First-principles data

Calculations on tetragonal Ce1 O8 Pa2 Tl1 (I-4m2) with r2SCAN yield a N(E_F) with SOC of 0.48 per eV per atom.

Calculations on trigonal Cl1 F3 Sr2 (P-3m1) with r2SCAN yield a basal-plane hole effective mass of 5.7 m_e and a hole eff. mass (c direction) of 1.8 m_e.

With HSE06, we obtain for tetragonal Ga2 Sb1 Sn1 (I-42d) a calculated band gap of 0.0 eV.

Calculations on cubic Au1 Rh1 Sc1 Zn1 (F-43m) with r2SCAN yield an average volume per atom of 16 Å3/atom.

With r2SCAN+rVV10, we obtain for tetragonal O1 Po1 Ra2 (P4/nmm) an average volume per atom of 36 Å3/atom.

With r2SCAN+rVV10, we obtain for KCuPuTe3 (Cmcm) a calculated min. direct gap of 0.19 eV and a calculated fundamental gap including spin–orbit effects of 0.12 eV.

With r2SCAN+U, we obtain for monoclinic La2 Mn1 O6 Ti1 (P2_1/c) a rigidity modulus of 72.0 GPa, a modulus of elasticity of 188 GPa, a Poisson ratio of 0.30, a crystal density of 6.19 g cm⁻³, a bulk modulus of elasticity of 158 GPa and a universal anisotropy factor A_U of 0.16.

With r2SCAN, we obtain for monoclinic Ge2 La2 Pd3 (C2/m) a per-atom electron population of the occupied Ge(4s) states of 1.4, a Ge 4s-band center vs. E_F (occupied states) of -8.66 eV, a per-atom electron population of the occupied Ge(4p) states of 2.8 and a Ge 4p-band center vs. E_F (occupied states) of -2.78 eV.

With r2SCAN, we obtain for tetragonal Eu1 F4 Fr2 (I4/mmm) an ε_1 at 633 nm of 2.3 and an ε_2 at 633 nm of 0.48.

Calculations on tetragonal Ag2 O8 Sr5 (I4/mmm) with HSE06 yield a calculated band gap of 2.3 eV.

Calculations on orthorhombic Cr1 N4 Zn3 (Pmn2_1) with r2SCAN+SOC yield a valence-band spin splitting Δ_v of 0.00 meV and a spin splitting of the conduction band of 0.00 meV.

Calculations on rhombohedral Cr1 F6 La1 (R-3m) with r2SCAN+U yield a magnetic polarization J of 0.36 T.